DFT results

5-layer stack of WSe2 in AbA BcB AbA BaB CbC stacking, stacking listed bottom to top, anions in uppercase by rev-vdW-DF2 (remark: not checked against measurements) -> atom-averaged electrostatic potential of layer 2 minus that of layer 1 (counting from the bottom) -40.7 mV, atom-averaged electrostatic potential of layer 3 minus that of layer 2 (counting from the bottom) 50.6 mV, atom-averaged electrostatic potential of layer 4 minus that of layer 3 (counting from the bottom) 1.6 mV, atom-averaged electrostatic potential of layer 5 minus that of layer 4 (counting from the bottom) 41.8 mV
a 4-layer stack of BN in Ab Ca Ac Ca stacking, sites lettered from the bottom, anions in capitals by LDA (remark: not checked against measurements) -> atom-averaged electrostatic potential of layer 2 minus that of layer 1 (counting from the bottom) -128.9 mV, atom-averaged electrostatic potential of layer 3 minus that of layer 2 (counting from the bottom) -2.8 mV, atom-averaged electrostatic potential of layer 4 minus that of layer 3 (counting from the bottom) -17.0 mV
stack of 5 WS<sub>2</sub> monolayers arranged AbA, BcB, CaC, AbA, BcB from bottom to top, stacking listed bottom to top, anions in uppercase by rev-vdW-DF2 with spin-orbit coupling (remark: not checked against measurements) -> atom-averaged electrostatic potential of layer 2 minus that of layer 1 (counting from the bottom) -51.7 mV, atom-averaged electrostatic potential of layer 3 minus that of layer 2 (counting from the bottom) -60.7 mV, atom-averaged electrostatic potential of layer 4 minus that of layer 3 (counting from the bottom) -60.9 mV, atom-averaged electrostatic potential of layer 5 minus that of layer 4 (counting from the bottom) -68.5 mV
3L-MoS<sub>2</sub> with AbA/CaC/AbA stacking order, stacking listed bottom to top, anions in uppercase by optB86b-vdW (remark: not checked against measurements) -> atom-averaged electrostatic potential of layer 2 minus that of layer 1 (counting from the bottom) 65.0 mV, atom-averaged electrostatic potential of layer 3 minus that of layer 2 (counting from the bottom) -65.0 mV